Calculated properties

rev-vdW-DF2 predicts that tetragonal Cs3YF6 in I4/mmm has a crystal density of 3.96 g/cm^3 and an energy above the convex hull of competing phases of 87 meV/atom.
r²SCAN gives tetragonal Zr5Zn4 in I4/mmm a crystal density of 6.96 g/cm^3, an energy above the convex hull of competing phases of 6 meV/atom, an atomization energy per atom of 4.10 eV/atom and a DOS(E_F) of 0.40 per eV per atom.
r²SCAN predicts that C-type lanthanum sesquioxide has a crystal density of 5.88 g/cm^3, an energy above the convex hull of competing phases of -443 meV/atom and an atomization energy per atom of 6.96 eV/atom. As measured, La2O3 (Ia-3) has a density of 5.898 g/cm³ (cubic). As measured, La2O3 (P-3m1) has a cohesive energy of 7.0141 eV per atom (0 K).
r²SCAN gives tetragonal TiV3 in P4/nmm a crystal density of 5.78 g/cm^3, an energy above the convex hull of competing phases of 58 meV/atom and a DOS(E_F) of 1.58 per eV per atom.
r2SCAN+U gives orthorhombic LiMnTiO4 in Imma a crystal density of 3.89 g/cm^3 and an energy above the convex hull of competing phases of 22 meV/atom.
r²SCAN gives monoclinic Na5SbO5 in C2 a crystal density of 3.64 g/cm^3 and an atomization energy per atom of 3.71 eV/atom.
r²SCAN gives hexagonal neodymium(III) phosphate a crystal density of 4.27 g/cm^3 and an energy above the convex hull of competing phases of 34 meV/atom. In the lab, NdPO4 (monazite, P21/c) shows a density of 5.43 g/cm³ (natural mineral, calculated from cell).
r2SCAN+rVV10 gives orthorhombic CuSe3Br in Pmna a crystal density of 5.08 g/cm^3, an energy above the convex hull of competing phases of 13 meV/atom and an atomization energy per atom of 2.92 eV/atom.
r²SCAN predicts that orthorhombic Sc3As2Se in Immm has a crystal density of 4.92 g/cm^3, an energy above the convex hull of competing phases of -3 meV/atom, an atomization energy per atom of 5.11 eV/atom and a DOS(E_F) of 0.30 per eV per atom.
r²SCAN gives trigonal Ho3N2Se in P-3m1 a crystal density of 9.83 g/cm^3, an energy above the convex hull of competing phases of 20 meV/atom and a DOS(E_F) of 0.17 per eV per atom.
r²SCAN predicts that tetragonal Ba3Sc2O7 in I4/mmm has a crystal density of 5.39 g/cm^3, an energy above the convex hull of competing phases of 81 meV/atom, an atomization energy per atom of 5.86 eV/atom and a DOS(E_F) of 0.63 per eV per atom.
r²SCAN gives B1 hafnium(III) nitride a crystal density of 13.86 g/cm^3, an energy above the convex hull of competing phases of 37 meV/atom and a DOS(E_F) of 0.30 per eV per atom. As measured, it has a density of 13.8 g/cm³ (NaCl type, X-ray density).
r2SCAN+rVV10 gives monoclinic CdTeI in C2/m a crystal density of 5.47 g/cm^3, an energy above the convex hull of competing phases of 30 meV/atom and an atomization energy per atom of 2.24 eV/atom.
r²SCAN gives cubic Zr3Al3N in Fd-3m a crystal density of 5.31 g/cm^3, an energy above the convex hull of competing phases of 38 meV/atom, an atomization energy per atom of 5.60 eV/atom and a DOS(E_F) of 0.47 per eV per atom.
r²SCAN gives hexagonal lanthanum oxysulphide a crystal density of 5.72 g/cm^3, an energy above the convex hull of competing phases of -120 meV/atom and an atomization energy per atom of 6.76 eV/atom. Experiment gives La2O2S (P-3m1) a density of 5.77 g/cm³.
r2SCAN+rVV10 predicts that orthorhombic Sr4GaSn3 in Pmm2 has a crystal density of 4.81 g/cm^3, an energy above the convex hull of competing phases of 15 meV/atom, an atomization energy per atom of 3.41 eV/atom and a DOS(E_F) of 0.27 per eV per atom.
r2SCAN+rVV10 predicts that aluminate sodalite Sr4Al6O12Se has a crystal density of 3.24 g/cm^3, an energy above the convex hull of competing phases of 17 meV/atom and an atomization energy per atom of 6.18 eV/atom.
optB86b-vdW gives orthorhombic K3BrCl2 in Immm a crystal density of 2.31 g/cm^3 and an energy above the convex hull of competing phases of 5 meV/atom.
r²SCAN predicts that orthorhombic SrScO(BO3) in Pnma has a crystal density of 3.93 g/cm^3, an energy above the convex hull of competing phases of 31 meV/atom and an atomization energy per atom of 6.65 eV/atom.
vdW-DF-cx predicts that trigonal SrZn2Sb2 in P-3m1 has a crystal density of 5.77 g/cm^3, an energy above the convex hull of competing phases of 4 meV/atom and a DOS(E_F) of 0.04 per eV per atom.
r²SCAN predicts that rhombohedral Ti2CF in R-3m has a crystal density of 4.65 g/cm^3, an atomization energy per atom of 6.05 eV/atom and a DOS(E_F) of 0.52 per eV per atom.
r2SCAN+U gives monoclinic MnInTeO6 in Pc a crystal density of 6.26 g/cm^3 and an energy above the convex hull of competing phases of 36 meV/atom.
r²SCAN gives orthorhombic Nb2Rh5 in Cmmm a crystal density of 11.33 g/cm^3, an energy above the convex hull of competing phases of 3 meV/atom, an atomization energy per atom of 6.29 eV/atom and a DOS(E_F) of 0.57 per eV per atom.
r²SCAN gives monoclinic Ag2ZnIn2S5 in Cm a crystal density of 4.74 g/cm^3, an energy above the convex hull of competing phases of 21 meV/atom and an atomization energy per atom of 3.30 eV/atom.
r2SCAN+rVV10 predicts that orthorhombic LaGaTe2 in Pmc21 has a crystal density of 6.20 g/cm^3, an energy above the convex hull of competing phases of 55 meV/atom, an atomization energy per atom of 4.29 eV/atom and a DOS(E_F) of 0.10 per eV per atom.
r²SCAN predicts that hexagonal dinickel silicide in P-62m has a crystal density of 7.51 g/cm^3, an energy above the convex hull of competing phases of -42 meV/atom, an atomization energy per atom of 5.18 eV/atom and a DOS(E_F) of 0.30 per eV per atom. As measured, Ni2Si (orthorhombic, Pnma) has a density of 7.23 g/cm³.
r2SCAN+rVV10 predicts that orthorhombic YBiTe in Pnma has a crystal density of 7.95 g/cm^3, an energy above the convex hull of competing phases of 30 meV/atom and an atomization energy per atom of 4.29 eV/atom.
r²SCAN predicts that rhombohedral ScHf5N5 in R3m has a crystal density of 12.09 g/cm^3, an energy above the convex hull of competing phases of 5 meV/atom, an atomization energy per atom of 7.28 eV/atom and a DOS(E_F) of 0.26 per eV per atom.
r²SCAN predicts that tetragonal Ba2BiH in P4/nmm has a crystal density of 6.03 g/cm^3, an energy above the convex hull of competing phases of -40 meV/atom and an atomization energy per atom of 3.20 eV/atom.
r2SCAN+rVV10 gives BiPS4 in Ibca a crystal density of 4.27 g/cm^3, an energy above the convex hull of competing phases of -29 meV/atom and an atomization energy per atom of 3.45 eV/atom. As measured, it has a density of 4.18 g/cm³ (single crystal, directly measured density).
r²SCAN gives orthorhombic Ca5NbN5 in Pbcm a crystal density of 3.38 g/cm^3, an energy above the convex hull of competing phases of -67 meV/atom and an atomization energy per atom of 4.98 eV/atom.
rev-vdW-DF2 gives Bi2Sn2S5 in P-3m1 a crystal density of 5.90 g/cm^3 and an energy above the convex hull of competing phases of 27 meV/atom.